DFT results

According to PBEsol, Ta6VC7 [R-3m] has a bulk modulus B of 338 GPa.
At the SevenNet-l3i5 (machine-learned potential) level, InAgAuY [Imm2] shows a bulk modulus B of 88 GPa.
At the SevenNet-l3i5 (machine-learned potential) level, MoW₆ [I4/mmm] shows a bulk modulus B of 314 GPa.
According to PET-OMAD-S+D3(BJ) (machine-learned potential), Zn₂BeSe₃ [P3m1] has a bulk modulus B of 72 GPa.
According to rVV10, Ga₃TeSeS [Cm] has a bulk modulus B of 29 GPa.
At the r²SCAN level, BaRuP [P4/nmm] shows a bulk modulus B of 39 GPa.
At the r²SCAN level, Lu₃LaO₆ [Cm] shows a bulk modulus B of 143 GPa.
At the EAM (force field) level, Ni₈Co₃ [C2/m] shows a bulk modulus B of 190 GPa.
At the PET-OMat-S+D3(BJ) (machine-learned potential) level, Sn₂GeS₂Se₄ [C2/m] shows a bulk modulus B of 37 GPa.
At the PET-OMat-S (machine-learned potential) level, Ni₅Ir₄ [I4/mmm] shows a bulk modulus B of 255 GPa.
According to rVV10, TaZr₃S₈ [R-3m] has a bulk modulus B of 41 GPa.
At the PBEsol level, Ir₆ZrHf₂Sc₃ [Cmmm] shows a bulk modulus B of 189 GPa.
At the PET-MAD-S 1.6 (machine-learned potential) level, Al₂V₂B [Amm2] shows a bulk modulus B of 130 GPa.
According to PBEsol, TaTi₂Ge₂ [P4/mbm] has a bulk modulus B of 166 GPa.
At the r²SCAN+D3(BJ) level, SiS₂ [P4₂/nmc] shows a bulk modulus B of 38 GPa.
According to MACE-MPA-0 (machine-learned potential), ZnK₄Sb₂ [R-3m] has a bulk modulus B of 13 GPa.
According to WC, HgMg₃Te₄ [P-43m] has a bulk modulus B of 39 GPa.
According to PET-MAD-S 1.6 (machine-learned potential), Ti₃Zr₃GeSi₂ [P-62m] has a bulk modulus B of 115 GPa.
According to EAM (force field), PdCo₃Fe₄ [I4₁/amd] has a bulk modulus B of 186 GPa.
According to r²SCAN, Zn₂CaRb₂SeS₃ [Cm] has a bulk modulus B of 32 GPa.
According to PBEsol, La₃Ba [R-3m] has a bulk modulus B of 21 GPa.
At the PET-MAD-S 1.6+D3(BJ) (machine-learned potential) level, TaAt₄ [C2/m] shows a bulk modulus B of 13 GPa.
According to PBEsol, Ti₂ZrHf₆ [P6/mmm] has a bulk modulus B of 113 GPa.
According to PET-OMAD-S (machine-learned potential), IrRuTaMg [F-43m] has a bulk modulus B of 219 GPa.